previously adsorbate-free (110) face of rutile-structure SnO<sub>2</sub> loaded with 4.7 HBr per square nanometer, 1.29 nm² surface cell
functional: r²SCAN+rVV10
remark: from a provisional projection; sensitive to the slab's thickness
pre-modification mean ICOHP of the back bonds to Sn that survive, at surface O that becomes bonded to 1 added H: -6.07 eV
back-bond strength as mean ICOHP after modification, intact O–Sn bonds of surface O bonded to 1 added H: -4.19 eV